Calculated properties

formula & space group & system & method & remark & result \\
\hline
(11-20) AlGa2PAs2 surface & #156 & 4.0 Å thick film & GGA-PBEsol & - & surface energy σ 0.63 J/m^2 \\
W2MoSi6 & C222 & - & rSCAN & doubtful: it includes the strain energy of another functional's geometry & E_f -0.30 eV/atom \\
Pb3SiGe2C6 & #157 & neutral vacancy on the C sublattice (V_{C}) (next to 1 Ge and 3 Pb), supercell size: 36 atoms & GGA-PBE & - & average outward breathing displacement of the defect's nearest neighbours -0.122 angstrom; greatest distance moved by any host atom 0.162 angstrom \\
B2 CuY & - & - & r2SCAN meta-GGA & - & volume 20.8 A^3/atom \\